{"compound": "trigonal RbInW2O8", "space_group": "P-3m1", "system": "P(O) (1-fold site), x_P = 4.17%", "method": "r²SCAN", "net μ_spin per cell [Bohr magnetons]": 1, "largest atomic spin magnetic moment [Bohr magnetons]": 0.441}
{"compound": "(100)-oriented orthorhombic Y3AsS2 surface", "space_group": "Immm", "system": "film thickness 7.9 Å", "method": "HSE06", "remark": "doubtful: it includes the strain energy of another functional's geometry", "surface energy per unit area [J/m2]": 1.22}
{"compound": "(100)-oriented tetragonal UAsTe surface", "space_group": "P4/nmm", "system": "film thickness 6.1 Å", "method": "PBEsol+SOC", "vacuum work function [eV]": 3.82}
{"compound": "tetragonal Fe8Si", "space_group": "I4/mmm", "method": "PBEsol", "remark": "doubtful", "unit-cell edge length a [Å]": 7.277, "c [Å]": 3.447, "D_calc [g/cc]": 8.637, "⟨d_NN⟩ [Å]": 2.343, "minimum atomic pair distance r_min [Å]": 2.309}
{"compound": "monoclinic HfTiS2Se2", "space_group": "P2/m", "method": "SOGGA", "electronic density of states near the Fermi level (within about 0.4 eV) [states/eV per atom]": 0.211}
{"compound": "(10-10)-oriented trigonal BaMg2FeH8 surface", "space_group": "P-3m1", "system": "film thickness 7.8 Å", "method": "MS2", "remark": "doubtful: it includes the strain energy of another functional's geometry", "surface energy per unit area [J/m2]": 0.48}
{"compound": "tetragonal Pt4AuCu", "space_group": "P4/mmm", "method": "vdW-DF3-opt1", "electronic density of states near the Fermi level (within about 0.2 eV) [states/eV per atom]": 1.250}
{"compound": "cubic FeW3", "space_group": "Fm-3m", "method": "rVV10", "remark": "doubtful: it includes the strain energy of another functional's geometry", "formation energy from the elements [eV/atom]": 0.20}
{"compound": "Ba2MgAl3Ge4", "space_group": "C222", "method": "r²SCAN", "unit-cell edge length a [Å]": 6.728, "b lattice parameter [Å]": 6.750, "c [Å]": 10.29}
{"compound": "(110)-oriented tetragonal Nb5Mo4Al surface", "space_group": "P4/mmm", "system": "film thickness 9.1 Å", "method": "HSE03", "remark": "doubtful: it includes the strain energy of another functional's geometry", "surface energy per unit area [J/m2]": 2.61}
{"compound": "(001)-oriented orthorhombic La3FeC3 surface", "space_group": "Cmcm", "system": "film thickness 10.9 Å", "method": "HSE06", "electronic density of states near the Fermi level (within about 0.2 eV) [states/eV per atom]": 0.352, "spin polarisation in the vicinity of the Fermi level [%]": -4.67, "largest atomic spin magnetic moment [Bohr magnetons]": 1.829}
{"compound": "(001)-oriented tetragonal ScTiSi surface", "space_group": "P4/nmm", "system": "film thickness 21.5 Å", "method": "WC", "remark": "doubtful: it includes the strain energy of another functional's geometry", "surface energy per unit area [J/m2]": 1.10}
{"compound": "orthorhombic Zr5In3", "space_group": "Fmmm", "method": "HSE06", "electronic density of states near the Fermi level (within about 0.2 eV) [states/eV per atom]": 0.768}
{"compound": "trigonal Sr3Cu4As4", "space_group": "P-3m1", "method": "r²SCAN", "unit-cell edge length a [Å]": 4.172, "c [Å]": 15.73}
{"compound": "α-Ti", "space_group": "P63/mmc", "method": "r²SCAN", "remark": "doubtful: the average over energy may be far from the value at the Fermi level itself, and can even change the other way", "electronic density of states near the Fermi level (within about 0.4 eV) [states/eV per atom]": 1.085}
{"compound": "trigonal potassium pentavanadate (K3V5O14)", "space_group": "P31m", "method": "HSE06", "calculated maximum bandgap in the neighbourhood of the Fermi energy [eV]": 3.529, "calculated gap between the highest occupied and lowest unoccupied levels [eV]": 3.529}
{"compound": "(001)-oriented monoclinic CsKO surface", "space_group": "C2/m", "system": "film thickness 20.3 Å", "method": "HISS+SOC", "calculated energy band gap [eV]": 1.84}
{"compound": "tetragonal LaIr2GeSi", "space_group": "I4mm", "method": "PET-OMAD-S (machine-learned potential)", "remark": "without LO-TO splitting", "top zone-centre optical mode [cm^-1]": 377}
{"compound": "CaLa4Se5", "space_group": "I4/m", "system": "Te substituting for Se (next to 1 Ca and 5 La), 1 in 15", "method": "PBEsol", "energy of substitution [eV]": 1.02}
{"compound": "orthorhombic FrAgS", "space_group": "Cmcm", "method": "PET-MAD-S 1.6 (machine-learned potential)", "average volume per atom [Å³ per atom]": 36.3}
{"compound": "hexagonal magnesium boron nitride (Mg3BN3)", "space_group": "P63/m", "system": "(0001) surface plane, film thickness 4.5 Å", "method": "MVS", "electron affinity [eV]": 2.38}
{"compound": "Na2CdBr4", "space_group": "Cmmm", "system": "neutral Cd-on-Na antisite, 28-atom cell, from the pure elements", "method": "HSE06", "remark": "doubtful: it includes the strain energy of another functional's geometry", "formation enthalpy [eV]": 3.40}
{"compound": "Sc3ZnN", "space_group": "R-3c", "system": "(10-10) surface, 7.1 Å film", "method": "BEEF-vdW", "remark": "doubtful: it includes the strain energy of another functional's geometry", "surface energy per unit area [J/m2]": 1.70}
{"compound": "(100)-oriented orthorhombic Y3Cu2 surface", "space_group": "Cmmm", "system": "film thickness 4.4 Å", "method": "optB88-vdW", "vacuum work function [eV]": 2.60}
{"compound": "(311)-oriented L12 PtNi3 surface", "system": "film thickness 5.4 Å", "method": "r²SCAN", "vacuum work function [eV]": 4.68}
{"compound": "(010)-oriented beta-SrHN surface", "system": "film thickness 9.7 Å", "method": "SG4", "remark": "doubtful: it includes the strain energy of another functional's geometry", "surface energy per unit area [J/m2]": 0.76}
{"compound": "Ge3Si2C", "space_group": "P3m1", "method": "r2SCAN+rVV10", "remark": "doubtful: it includes the strain energy of another functional's geometry", "formation energy from the elements [eV/atom]": 0.39}
{"compound": "(10-10)-oriented hexagonal Ag2V3S6Se surface", "space_group": "P-62m", "system": "film thickness 14.1 Å", "method": "PBEsol", "vacuum work function [eV]": 4.71}
{"compound": "NaTl3Br4", "space_group": "Cmmm", "system": "neutral Tl vacancy (site 1 of 2), 32-atom cell, from the pure elements", "method": "PBEsol", "formation enthalpy [eV]": 1.40}
{"compound": "AlB2-type TiB2", "space_group": "P6/mmm", "method": "MS-B86bl", "electronic density of states near the Fermi level (within about 0.4 eV) [states/eV per atom]": 0.141}
{"compound": "TiFe2Si", "space_group": "Fm-3m", "system": "(110) surface, 8.0 Å film", "method": "r²SCAN", "surface energy per unit area [J/m2]": 3.02}
{"compound": "(100)-oriented tetragonal KLiZnTe2 surface", "space_group": "I-4m2", "system": "film thickness 17.3 Å", "method": "r2SCAN+D3(BJ)-ATM", "valence band maximum below the vacuum level [eV]": 4.38}